Ga2V3B4 [P-6m2]; PBE; theoretical E_gap: 0.00 eV
CsB2F7 [Fmm2]; PBE; theoretical E_gap: 7.73 eV
InBr [P-3m1]; r2SCAN+rVV10; formation energy from the elements: -0.63 eV atom⁻¹; vs measured: InBr (Cmcm): formation enthalpy -0.9084 eV/atom (298.15 K)
HgAgNa4F8 [I4/mmm]; r2SCAN; total magnetic moment per atom: 0.00 Bohr magnetons per atom